{"formula": "tetragonal Fe2Ca3O5Br2", "sg": "I4/mmm", "xc": "r²SCAN+U+rVV10", "average volume per atom [A^3/atom]": 15.6}